When MoO6W (space group P4mm) (pressure: 3 GPa) is calculated with PBE (remark: without LO-TO splitting), the highest zone-center phonon is 1012 cm-1.

When wurtzite GaSb (space group P63mc) (applied [1-100]–[11-20] shear of +1.12%) is calculated with PBEsol, the mean distance to the nearest neighbour is 2.639 Å, the shortest distance from Sb to its first shell of neighbours is 2.639 Å and the longest distance from Sb to its first shell of neighbours is 2.654 Å.